When PdInIrO6 (P-31c) is calculated with r2SCAN meta-GGA, the incompressibility is 175 GPa.

We ran r²SCAN+rVV10 shifted to the HSE06 gap on MoS2 (molybdenum(IV) sulfide) (P63/mmc) and found that its ordinary refractive index at 589 nm is 4.66 and its n (E ∥ c, λ = 589 nm) is 2.87. Experimentally, MoS2 (P63/mmc) has a refractive index of 4.52 (2H, single crystal, in the basal plane, 77 K, long-wavelength limit, n-type) and a refractive index of 4.7 (molybdenite, at 589.3 nm).

We ran r²SCAN+U on Hg2Co2SF6 (Fd-3m) and found that its n(F 2p) per atom summed over filled states is 5.8 and its barycentre of the filled part of the F 2p band referenced to the valence band edge Ev is -3.85 eV.

We ran r2SCAN meta-GGA on TaMnCoRu (F-43m) and found that its local magnetic moment on Ta is -0.16 μ_B, its local magnetic moment on Mn is 3.71 μ_B, its local magnetic moment on Co is 1.34 μ_B and its local magnetic moment on Ru is 0.36 μ_B.

When Co24Pt5 (I-43m) is calculated with r2SCAN meta-GGA, the calculated energy band gap is 0.00 eV.

We ran r2SCAN meta-GGA on K3Ac(PO4)2 (P21/m) and found that its average volume per atom is 15.1 Å3/atom.

We ran HSE06 hybrid DFT on CuHg2NiF8 (P-1) and found that its calculated energy band gap is 3.18 eV.

When Rb3Se2S (P-62m) is calculated with r²SCAN + spin-orbit coupling, the spin-orbit-induced spin splitting in the valence band is 0.00 meV and the magnitude of the conduction-band spin splitting is 0.00 meV.